First-principles data

According to DFT-HSE06, NiSO3·5H2O [P1] has a computed minimum direct band gap of 5.45 eV.

At the DFT-r2SCAN level, germanium nitride [Cm] shows a computed minimum direct band gap of 1.32 eV.

According to r2SCAN+rVV10, Sn2GeAs4 [I-4] has a computed minimum direct band gap of 0.26 eV.

At the DFT-HSE06 level, NaAl2Sb2O6F [R32] shows a computed minimum direct band gap of 4.64 eV.

According to r2SCAN+rVV10, Zr2WSe7 [P1] has a computed minimum direct band gap of 0.49 eV.

At the DFT-HSE06 level, Rb7K2Pt2C4I5 [P21/m] shows a computed minimum direct band gap of 1.63 eV.

According to DFT-HSE06, Na2Mg6(CO3)7 [P-62c] has a computed minimum direct band gap of 7.46 eV, a crystal density of 2.93 g/cc and an energy relative to the most stable decomposition products of 23 meV/atom.

According to r2SCAN+U, CuZnFe4O8 [F-43m] has a computed minimum direct band gap of 0.53 eV.

At the r2SCAN+rVV10 level, Ge2WO7 [C2] shows a computed minimum direct band gap of 3.65 eV.

According to r2SCANh, ZnZrN2 [R-3m] has a computed minimum direct band gap of 3.42 eV, a crystal density of 6.80 g/cc and an energy relative to the most stable decomposition products of 102 meV/atom.

At the DFT-HSE06 level, Rh2O3(II)-type alumina shows a computed minimum direct band gap of 7.50 eV. Measurements on Al2O3 (α, R-3c) find a band gap of 8.8 eV (300 K).

At the r2SCAN+rVV10 level, La(ClO2)(SO4) [C2/m] (treated as non-magnetic) shows a computed minimum direct band gap of 3.37 eV.

According to DFT-HSE06, ZrIBr [R3m] has a computed minimum direct band gap of 1.78 eV and a computed energy gap including spin-orbit interaction of 0.99 eV.

According to DFT-HSE06, Y2Mn2Cm2O5Te2F2 [C2] has a computed minimum direct band gap of 2.26 eV.

At the DFT-HSE06 level, Y2HgS4 [I-4m2] shows a computed minimum direct band gap of 1.56 eV.

At the r2SCAN+U level, orthorhombic Li2NiO2 shows a computed minimum direct band gap of 2.58 eV.